{"formula": "Ca2Ni", "sg": "Cmcm, #63", "case": "(001) slab, 6.0 Å slab", "xc": "LDA", "theoretical band gap [eV]": 0.00}
{"formula": "HgZn4S3Se2", "sg": "Imm2, #44", "case": "(100) slab, 7.9 Å slab", "xc": "HSE06", "theoretical band gap [eV]": 2.47}